| Formula | Space group | Theory | E_f [eV per atom] |
|---|---|---|---|
| KHgIBr2 | P21/m | r2SCAN+rVV10 | -1.0 |
| NiRu₂IrAl₄ | #166 | r²SCAN | -0.9 |
| Pt₂BiTe | #164 | r2SCAN+rVV10 | -0.2 |
| Y3RhPt2Zn3 | P-62m | r²SCAN | -0.9 |
| Ca₈B₃N₈ | #12 | r²SCAN | -1.2 |
| AgWO4 | P2/c | r²SCAN | -1.6 |
| La₄Au₅Ge₂ | #10 | r²SCAN | -0.8 |
| GdMn₁₂ | #44 | r²SCAN | 0.0 |
| ZrTi₃Zn | #63 | r²SCAN | -0.1 |
| MgRhIrO₆ | #163 | r²SCAN | -1.2 |
| CaYbInSe₄ | #62 | r2SCAN+rVV10 | -1.6 |
| C₁₁H₁₃BrO₃ | #5 | r2SCAN+rVV10 | -0.3 |
| PbYInBr6 | P-31c | r2SCAN+rVV10 | -1.4 |
| Cs₂MgBr₄ | #11 | r2SCAN+rVV10 | -1.9 |
| TlMnGe2Br8 | P-1 | r2SCAN+U+rVV10 | -0.7 |
| Ba3Cu2RuO9 | C2/m | r2SCAN+U | -1.8 |